Calculated properties

| formula | system | theory | remark | result |
|---|---|---|---|---|
| polar orthorhombic (Pca2_1) HfO₂, Ca on 3.12% of cation sites, compensating O vacancies on 1.56% of O sites, uncompensated O vacancies on 1.56% of O sites | zero stress, one Hf₃₁CaO₆₂ special quasirandom structure (SQS) | r2SCAN+rVV10 | - | average Born effective charge of Ca 2.61 e; average Born effective charge of Hf 5.12 e; average Born effective charge of O -2.60 e |
| HfO₂ in the tetragonal P42/nmc phase with 6.25% calcium and 6.25% tungsten substitution on the cation sublattice | zero stress, one Hf₂₈Ca₂W₂O₆₄ special quasirandom structure (SQS) | r2SCAN+rVV10 | the tetragonal cell is distorted, and is tetragonal only on average | average Born effective charge of Ca 2.53 e; average Born effective charge of Hf 5.28 e; average Born effective charge of W 6.76 e; average Born effective charge of O -2.60 e |